First-principles data

ordered Cd$_{0.5}$Hg$_{0.5}$S (space group Cm) / AM05 / hole mass (harmonic mean over directions): 0.190 m_e
Cd$_{3}$MnS$_{4}$ (space group Pmm2) / GGA-PBE / hole mass (harmonic mean over directions): 0.530 m_e / largest spin moment on one atom: 4.481 μB
Ga$_{2}$Al$_{2}$SnO$_{8}$ (space group C2/m) / GGA-PBEsol / hole mass (harmonic mean over directions): 3.008 m_e
ordered GaTe$_{0.25}$Se$_{0.75}$ (space group P3m1) / r2SCAN+D3(BJ) / hole mass (harmonic mean over directions): 0.288 m_e / energy relative to the P-3m1 order with 17% unlike pairs: -0.155 meV/atom
lead tetroxide (space group P4$_{2}$/mbc), under uniaxial strain of +1% in the [100] direction / GGA-PBEsol / hole mass (harmonic mean over directions): 1.082 m_e / energy relative to the unstrained cell: 0.001 meV/atom / uniaxial stress, positive in tension: 0.005 GPa
ScCl3 (space group R-3), +3% biaxial strain in the (0001) plane / PBE+D3(BJ) / hole mass (harmonic mean over directions): 1.405 m_e / energy relative to the unstrained cell: 7.971 meV/atom / mean in-plane stress, positive in tension: 1.580 GPa
In$_{4}$GaAlP$_{6}$ (space group Cm), under uniaxial strain of +3% in the [100] direction / r²SCAN / hole mass (harmonic mean over directions): 0.212 m_e
WMoS$_{3}$Se (space group Cm), -1.5% equibiaxial strain in (100) / PBE+D3(BJ) / hole mass (harmonic mean over directions): 0.821 m_e / energy relative to the unstrained cell: 7.318 meV/atom / mean in-plane stress, positive in tension: -4.338 GPa
magnesium metastannate (space group P4mm) / LDA (remark: doubtful) / hole mass (harmonic mean over directions): 2.517 m_e
MoSeTe (space group P6$_{3}$mc) / PW91 / hole mass (harmonic mean over directions): 1.091 m_e
HfSiC$_{2}$ (space group P6$_{3}$mc) / GGA-PBEsol / hole mass (harmonic mean over directions): 1.379 m_e
lithium indate (space group P6$_{3}$/mmc) / GGA-PBE (remark: doubtful) / hole mass (harmonic mean over directions): 1.936 m_e
CsBaClI$_{2}$ (space group Pmmm) / RPBE+D3 (remark: doubtful) / hole mass (harmonic mean over directions): 0.758 m_e
double perovskite Na$_{2}$LiAlH$_{6}$, uniaxial [110] strain of +2%, laterally clamped / GGA-PBE (remark: doubtful) / hole mass (harmonic mean over directions): 0.641 m_e
LiAsF6 (space group R-3), on the lattice of LiPF6 / r²SCAN (remark: doubtful) / hole mass (harmonic mean over directions): 6.434 m_e
LuScTa2O8 (space group P2), -0.75% biaxial strain in the (001) plane / GGA-PBE (remark: doubtful) / hole mass (harmonic mean over directions): 2.418 m_e
Zr$_{2}$HfGeSi$_{2}$N$_{8}$ (space group Cm) / GGA-PBEsol / hole mass (harmonic mean over directions): 0.968 m_e
Mg4Hg2SeSTe4 (space group C2) / r²SCAN / hole mass (harmonic mean over directions): 0.357 m_e
Ta$_{3}$VO$_{10}$ (space group Pm) / GGA-PBEsol (remark: doubtful) / hole mass (harmonic mean over directions): 2.948 m_e
TiSiO4 (space group Cmmm) / GGA-PBE / hole mass (harmonic mean over directions): 1.914 m_e
BaFCl (space group P4/nmm), -1% biaxial strain in the (100) plane / GLLB-SC / hole mass (harmonic mean over directions): 1.838 m_e
ZrSn3S3Se5 (space group P3m1) / r2SCAN+rVV10 / hole mass (harmonic mean over directions): 0.848 m_e
HgNBr (space group P21/c), at 4 GPa / GLLB-SC / hole mass (harmonic mean over directions): 0.461 m_e
Zn$_{6}$GaAl$_{3}$O$_{12}$ (space group Cm), uniaxial [001] strain of +2%, laterally clamped / GGA-PBE / hole mass (harmonic mean over directions): 1.147 m_e / energy relative to the unstrained cell: 3.003 meV/atom / uniaxial stress, positive in tension: 4.296 GPa